1. N on O's site in a stack of amorphous HfO2 between TiN(111) electrodes with 5.2 more O per nm², 1.3 Å from the terminating plane of the electrode at interface 1, local bonding 1 Hf + 3 Ti, density per area 8.6×10¹³ cm⁻²: hybrid DFT (HSE06) (remark: one site in one model; includes a wider rearrangement of the stack; run without spin; not checked against measurements) defect formation energy at the electrode Fermi level, referenced to N2 and O2 molecules 0.27 eV
2. O vacancy in an orthorhombic-phase Hf0.5Zr0.5O2 stack with TiN(111) top and bottom electrodes and an additional 5.6 O atoms/nm², 6.3×10¹³ defects/cm² in orthorhombic Hf0.5Zr0.5O2, on sites bonded to 2 Hf and 2 Zr, 6.7 Å from the electrode's outermost atomic layer at interface 2: hybrid DFT (HSE06) (remark: one site in one model; includes a false magnetism of the electrode; not checked against measurements) defect formation energy at the electrode Fermi level, referenced to O2 molecules 6.27 eV, ΔE_scav for O from this site to an interstitial position in the bulk-like part of the electrode (< 0 favourable) 7.35 eV, reaction energy for O scavenging from this site by an existing N vacancy in the electrode (negative = exothermic) 1.82 eV, ΔE_seg of O from this site to the nearer interface (negative = favourable) 2.42 eV
3. H_i in an m-ZrO2(010) stack with TiN(001) electrodes on both sides, embedded 3.6 Å in the electrode at interface 2, 9.2×10¹³ cm⁻²: DFT (r2SCAN) (remark: one site in one model; not checked against measurements) defect formation energy at the electrode Fermi level, referenced to H2 molecules 2.23 eV
4. Al_Si substitution in the W(110)/amorphous SiO2/W(110) sandwich containing 1.8 extra O per nm², 3.0 angstrom from the electrode's outer atomic plane at interface no. 1, inside non-crystalline SiO2, bonding partners 4 O, 8.8×10¹³ per square centimetre: LAK (remark: one site in one model; includes another atom's leaving its site; includes a wider rearrangement of the stack; not checked against measurements) formation energy at the electrode's Fermi level (against fcc Al and Si) -2.25 eV
5. Y on Al's site in a stack of amorphous Al2O3 between Mo(110) electrodes with 6.2 more O per nm², 2.4 Å from the electrode's outer plane at interface 1, at a site bonded to 5 O, 8.9×10¹³ per cm²: LAK (remark: one site in one model; not checked against measurements) formation energy at the electrode's Fermi level (against hcp Y and fcc Al) -0.52 eV
6. W on Hf's site in a stack of orthorhombic Hf0.5Zr0.5O2 between W(001) electrodes, 1.7 Å from the electrode surface plane at interface 1, coordinated by 6 O, 7.5×10¹³ cm⁻²: hybrid DFT (HSE06) (remark: one site in one model; the defect moves or rebonds away from this site; includes another atom's leaving its site; a hybrid's energy for a metal is a doubtful reference; not checked against measurements) formation energy at the electrode's Fermi level (against bcc W and hcp Hf) 2.73 eV
7. H_i in an a-HfO2 stack between TaN(001) electrodes with 4.8 O/nm² in excess, embedded 3.2 Å in the electrode at interface 1, 8.0×10¹³ cm⁻²: hybrid DFT (HSE06) (remark: one site in one model; includes a wider rearrangement of the stack; not checked against measurements) defect formation energy at the electrode Fermi level, referenced to H2 molecules 0.61 eV
8. interstitial O in a stack of amorphous HfO2 sandwiched between W(110) electrodes, with an excess of 6.2 O per nm², interface #2, 1.4 Å from the electrode's outermost atomic layer, 8.8×10¹³/cm²: DFT-PBEsol (remark: one site in one model; not checked against measurements) defect formation energy at the electrode Fermi level, referenced to O2 molecules -4.17 eV